DD-PBE0 on HSE06 geometries run on α-quartz SiO2 (P3221), interstitial N, charge 0, spin 1/2, about C1 symmetry, nucleus: Si with 3 O at 1.60 Å and 1 N at 1.74 Å, 2.56 Å from the atom with the most spin finished: spin-up minus spin-down electron count in the atom's Voronoi cell = 0.007 electrons
DD-PBE0 on HSE06 geometries run on 4H-SiC (P63mc), interstitial C, 4H polytype, charge 0, spin 1, about Cs symmetry, nucleus: Si with 4 C at 1.78 to 1.88 Å, 2.56 Å from the atom with the most spin finished: spin-up minus spin-down electron count in the atom's Voronoi cell = 0.079 electrons
HSE06 run on α-Al2O3 (R-3c), Fe on Al's site, charge -1, spin 2, about C1 symmetry, nucleus: Fe with 6 O at 1.95 to 2.16 Å, part of the defect and with the most spin finished: spin-up minus spin-down electron count in the atom's Voronoi cell = 3.662 electrons, local s-channel spin population (PAW-sphere projection) = 0.015 electrons, p contribution to the site's PAW-sphere spin magnetisation = 0.023 electrons, integrated d spin density inside the atomic PAW sphere = 3.597 electrons
HSE06 run on monoclinic HfO₂ (P2₁/c), Moᵢ defect, charge -1, spin 1/2, about C1 symmetry, nucleus: Hf with 7 O at 2.04 to 2.25 Å, 5.28 Å from the atom with the most spin finished: spin-up minus spin-down electron count in the atom's Voronoi cell = 0.006 electrons, integrated d spin density inside the atomic PAW sphere = 0.005 electrons
r2SCAN on HSE06 geometries run on zinc-blende SiGe, Feᵢ defect, an ordered alloy, charge 0, spin 1, about Td symmetry, nucleus: Ge with 4 Si at 2.40 Å, 4.8 Å from the atom with the most spin, mean of 4 alike finished: spin-up minus spin-down electron count in the atom's Voronoi cell = -0.001 electrons
HSE06 run on diamond cubic Si (Fd-3m), Cu on Si's site, charge +1, spin 1, about C3v symmetry, nucleus: Si with 3 Si at 2.34 to 2.38 Å and 1 Cu at 2.35 Å, 2.35 Å from the atom with the most spin, mean of 3 alike (remark: the ground state is unsure) finished: spin-up minus spin-down electron count in the atom's Voronoi cell = 0.254 electrons, local s-channel spin population (PAW-sphere projection) = 0.014 electrons, p contribution to the site's PAW-sphere spin magnetisation = 0.101 electrons, integrated d spin density inside the atomic PAW sphere = 0.004 electrons
HSE06 run on GaP, Gaᵢ defect, charge 0, spin 1/2, about Cs symmetry, nucleus: P with 4 Ga at 2.36 to 2.38 Å, 3.45 Å from the atom with the most spin, mean of 2 alike (remark: this charge is never the stable one; the state is in doubt) finished: spin-up minus spin-down electron count in the atom's Voronoi cell = 0.019 electrons, local s-channel spin population (PAW-sphere projection) = 0.003 electrons, p contribution to the site's PAW-sphere spin magnetisation = 0.003 electrons, integrated d spin density inside the atomic PAW sphere = 0.002 electrons
PBEsol on HSE06 geometries run on Si₂N₂O (Cmc2₁), Sn(Si) defect, charge -1, spin 1/2, about C1 symmetry, nucleus: Si with 1 O at 1.62 Å and 3 N at 1.72 to 1.75 Å, 3.02 Å from the atom with the most spin (remark: this charge is never the stable one) finished: spin-up minus spin-down electron count in the atom's Voronoi cell = 0.008 electrons
PBEsol on HSE06 geometries run on β-Si₃N₄ (P6₃/m), Ti(Si) defect, charge -2, spin 1, about Cs symmetry, nucleus: Si with 4 N at 1.64 to 1.74 Å, 3.17 Å from the atom with the most spin finished: spin-up minus spin-down electron count in the atom's Voronoi cell = 0.013 electrons
r2SCAN on HSE06 geometries run on zircon-type HfSiO₄, Vac(O)-Vac(O) associate, charge +1, spin 1/2, about C2v symmetry, nucleus: Hf with 7 O at 2.03 to 2.25 Å, 3.67 Å from the atom with the most spin, mean of 2 alike finished: spin-up minus spin-down electron count in the atom's Voronoi cell = 0.102 electrons
HSE06 run on hexagonal GeO₂, F(O) defect, charge 0, spin 1/2, about C1 symmetry, nucleus: F with 1 Ge at 1.74 Å, part of the defect, 2.49 Å from the atom with the most spin (remark: this charge is never the stable one) finished: spin-up minus spin-down electron count in the atom's Voronoi cell = 0.101 electrons, local s-channel spin population (PAW-sphere projection) = 0.007 electrons, p contribution to the site's PAW-sphere spin magnetisation = 0.046 electrons
HSE06 run on wurtzite GaN (P63mc), Fe on Ga's site, charge 0, spin 5/2, about C3v symmetry, nucleus: Ga with 4 N at 1.94 to 1.95 Å, 3.19 Å from the atom with the most spin, mean of 6 alike finished: spin-up minus spin-down electron count in the atom's Voronoi cell = 0.009 electrons, local s-channel spin population (PAW-sphere projection) = 0.002 electrons, p contribution to the site's PAW-sphere spin magnetisation = 0.004 electrons, integrated d spin density inside the atomic PAW sphere = 0.004 electrons
r2SCAN on HSE06 geometries run on MgO, P(O) defect, charge +2, spin 1/2, about C2 symmetry, nucleus: P with 1 O at 1.74 Å and 4 Mg at 2.24 to 2.41 Å, part of the defect and with the most spin (remark: this charge is never the stable one) finished: spin-up minus spin-down electron count in the atom's Voronoi cell = 0.556 electrons
DD-PBE0 on HSE06 geometries run on c-In₂O₃, Zn(In)-Hᵢ associate, charge +1, spin 1/2, on the In site with 6 O at a mean 2.19 Å, about C1 symmetry, nucleus: In with 6 O at 2.13 to 2.29 Å, 4.79 Å from the atom with the most spin finished: spin-up minus spin-down electron count in the atom's Voronoi cell = 0.000 electrons
HSE06 run on tetragonal SrTiO₃ (I4/mcm), Cu(Ti) defect, charge -2, spin 1/2, about C1 symmetry, nucleus: Ti with 6 O at 1.80 to 2.06 Å, 3.86 Å from the atom with the most spin (remark: some of the distortion may be the host's own) finished: spin-up minus spin-down electron count in the atom's Voronoi cell = 0.004 electrons, local s-channel spin population (PAW-sphere projection) = 0.001 electrons, p contribution to the site's PAW-sphere spin magnetisation = 0.001 electrons, integrated d spin density inside the atomic PAW sphere = 0.004 electrons